Computed values

orthorhombic Ga₅NP₄ (Imm2, orthorhombic) | r²SCAN | lattice constant a 3.726 Å | lattice constant b 18.71 Å | lattice constant c 5.225 Å | density 4.437 g/cm³ | mean distance to the nearest neighbour 2.204 Å | mean distance from Ga to its nearest neighbour 2.148 Å
monoclinic In₄Ga₃P₃As₄ (Cm, monoclinic), neutral Ga-on-As antisite (site 1 of 4), 42-atom supercell, elemental reference states | r²SCAN (remark: doubtful) | formation energy 2.15 eV
V4Rh4Co (I4/mmm) | GGA-PBEsol | bulk modulus 256 GPa
trigonal Pd₂Ni₂AgIn₅(112̄0) surface (P3m1, trigonal), thickness t = 6.6 Å | r2SCAN+rVV10 | work function 4.51 eV